DFT results

[r2SCAN-D4//ωB97X-D3(BJ)] gas-phase EI fragmentation CoI(CO)₂ + e⁻ → [Co(CO)₂]⁺ + I + 2e⁻ (remark: not checked against measurements): 0 K thermochemical threshold energy = 10.08 eV
[B2GP-PLYP-D3(BJ)//ωB97X-D3(BJ)] loss of H⁻ from BH₂I on gas-phase electron attachment to leave neutral BHI (remark: not checked against measurements): 0 K thermochemical threshold energy = 3.83 eV
[B2GP-PLYP-D3(BJ)//ωB97X-D3(BJ)] THF-loss channel leading to HfF₄⁻ in gas-phase DEA to HfF₄·THF, thf: tetrahydrofuran (remark: not checked against measurements): 0 K thermochemical threshold energy = 0.73 eV
[r2SCAN-D4//ωB97X-D3(BJ)] gas-phase dissociative electron attachment e⁻ + AcOtBu → (CH3)3COCO⁻ + CH3, parent molecule: tert-butyl acetate (remark: not checked against measurements): 0 K thermochemical threshold energy = 2.53 eV
[B2GP-PLYP-D3(BJ)//ωB97X-D3(BJ)] gas-phase dissociative ionization e⁻ + GeMe3(OMe) → GeMe2(OMe) + CH3⁺ + 2 e⁻ (remark: not checked against measurements): 0 K thermochemical threshold energy = 13.14 eV
[B2GP-PLYP-D3(BJ)//ωB97X-D3(BJ)] gas-phase dissociative electron attachment e⁻ + PMe2(iPr) → PMe2 + iPr⁻ (remark: not checked against measurements): 0 K thermochemical threshold energy = 3.18 eV
[PBE0-D3(BJ)//ωB97X-D3(BJ)] the gas-phase dissociative ionization e⁻ + Ru(allyl)2(CO) → Ru(allyl)2⁺ + CO + 2 e⁻ (remark: not checked against measurements): 0 K thermochemical threshold energy = 8.53 eV
[ωB97M-V//ωB97X-D3(BJ)] the gas-phase dissociative ionization e⁻ + Si(O)MeF → SiOF⁺ + CH3 + 2 e⁻ (remark: not checked against measurements): 0 K thermochemical threshold energy = 13.88 eV
[CCSD(T)//ωB97X-D3(BJ)] gas-phase DEA reaction NbCl₅ + e⁻ → NbCl₄⁻ + Cl (remark: not checked against measurements; a large triples correction): 0 K thermochemical threshold energy = 0.30 eV
[B2GP-PLYP-D3(BJ)//ωB97X-D3(BJ)] gas-phase dissociative ionization e⁻ + InMe2(NMe2) → InMe2⁺ + NMe2 + 2 e⁻ (remark: not checked against measurements): 0 K thermochemical threshold energy = 8.51 eV
[B2GP-PLYP-D3(BJ)//ωB97X-D3(BJ)] electron-impact ion-pair formation from gas-phase ZrH₂Cl giving ZrH₂⁺ and Cl⁻ (remark: not checked against measurements; a structure keeps a stray imaginary mode): 0 K thermochemical threshold energy = 8.84 eV
[B2GP-PLYP-D3(BJ)//ωB97X-D3(BJ)] the gas-phase ion-pair formation e⁻ + WF3 → WF2⁺ + F⁻ + e⁻ (remark: not checked against measurements; a ground state's spin is unsure): 0 K thermochemical threshold energy = 10.43 eV
[ωB97M-V//ωB97X-D3(BJ)] gas-phase ion-pair formation e⁻ + Me2NNH2 → (CH3)2NNH⁺ + H⁻ + e⁻, parent molecule: 1,1-dimethylhydrazine (remark: not checked against measurements): 0 K thermochemical threshold energy = 9.12 eV
[B2GP-PLYP-D3(BJ)//ωB97X-D3(BJ)] gas-phase DEA reaction CFBrI₂ + e⁻ → CFI₂⁻ + Br (remark: not checked against measurements): 0 K thermochemical threshold energy = 0.02 eV
[ωB97M-V//ωB97X-D3(BJ)] gas-phase reaction e + FeOBr₂ → FeBr₂ + O⁺ + 2e (remark: not checked against measurements; unsure, as CCSD(T) disagrees; the double hybrid and the other functionals disagree): 0 K thermochemical threshold energy = 15.66 eV
[r2SCAN-D4//ωB97X-D3(BJ)] electron-impact ion-pair formation from gas-phase NbF₅ giving NbF₄⁺ and F⁻ (remark: not checked against measurements): 0 K thermochemical threshold energy = 10.23 eV